Computed values

| crystal | space group | system | functional | remark | emission FWHM at 0 K for electron capture in charge state 0 [eV] | photoluminescence linewidth at 0 K for recombination of a valence-band hole with the defect in charge state -1 [eV] |
|---|---|---|---|---|---|---|
| α-aluminium oxide | R3̄c | As_O defect, net spin 1 μB at charge 0 and 0 μB at charge -1 | r²SCAN | such values missed their lab check | 0.71 | 0.70 |
| beta-Si3N4 | P63/m | Ge on Si's site next to interstitial H, net spin 1 μB at charge 0 and 0 μB at charge -1 | DD-r2SCAN | it has rearranged away from the named sites; one charge is never the lowest (negative U); such values missed their lab check | 0.60 | 0.54 |